DFT results

compound; symmetry; case; functional; remark; result
tetragonal ZnAgAl₂; P4/mmm, #123; -; HSEsol; doubtful; average electron speed at the Fermi level 11.66 10⁵ m/s
Pb5S2Se3; I4/mmm; -; HSE06; -; V/N 28.3 Å³ per atom
Ga2AlN3; I-4m2; -0.8% uniaxial strain along [110]; LAK; -; "energy difference ΔE with respect to the unstrained lattice 0.613 meV atom⁻¹; uniaxial normal stress (compression negative) -1.685 GPa"
tetragonal Cs₂AlBr₅; P4/mmm, #123; -; PBEsol+D3(BJ); -; "G_VRH 9.99 GPa; E_VRH 25.24 GPa; elastic stiffness c11 35.91 GPa; elastic stiffness c12 1.90 GPa; elastic stiffness c13 9.74 GPa"
In2AlN3; P-3m1; -; SG4; -; V/N 11.1 Å³ per atom
tetragonal Rb₂NaLuF₆; I4/m, #87; -; HSE06+BSE; doubtful; "binding energy E_b of the lowest-energy direct exciton 3.507 eV; excitation energy of the lowest-lying bright excitonic state 5.526 eV; index of refraction at 589 nm (excitons included) 1.491"
orthorhombic Ca₂Mg₂SnGe; Imma, #74; -; r²SCAN; -; V/N 25.6 Å³ per atom
cubic MgCd₇C₄; P-43m, #215; -; MACE-MPA-0 (machine-learned potential); -; ΔH_f 1.00 eV per atom
hexagonal Ti₃Co₂Ir₃; P-62m, #189; -3.6% uniaxial strain along [0001], other dimensions held; HISS; -; theoretical energy gap 0.00 eV
rhombohedral Ga₄Al₃As₇; R3m, #160; -; PET-OMAD-S (machine-learned potential); -; Debye characteristic temperature from elastic data 330.8 K
orthorhombic Ga₂AlP₂As; Imm2, #44; +1% biaxial strain in the (010) plane; r²SCAN; -; "longest As–X distance (X = first-shell neighbor) 2.457 Å; strain perpendicular to the (010) plane -0.512 %"
tetragonal Cd₅S₂Te₃; I-4m2, #119; -; PET-OMAD-S (machine-learned potential); without LO-TO splitting; highest-frequency Γ mode without LO–TO splitting 257 cm-1